First-principles data

Cobalt on the palladium site (Co_Pd) (site 4 of 5) in ScZr3Pd12 (P4/mmm, #123) (sublattice concentration 1/24) was studied in r2SCAN+rVV10, where its density of states within about 0.4 eV of the Fermi level equals 0.149 states/eV per atom, its spin polarisation near the Fermi level equals -45.84 %, its net spin moment of the cell equals 1.315 μB and its largest spin moment on one atom equals 1.610 μB.
La2Zn2CdGa2 (C2/m, #12) was studied in optB86b-vdW, where its density of states within about 0.4 eV of the Fermi level equals 0.601 states/eV per atom.
Within DFT-LDA, Li substituting for Pt in Pt2CuAl (P4/mmm) (1 in 16) is found to have a density of states within about 0.4 eV of the Fermi level of 0.215 states/eV per atom.
NbMo5 (C2/m, #12) was studied in HSE03, where its density of states within about 0.4 eV of the Fermi level equals 0.475 states/eV per atom.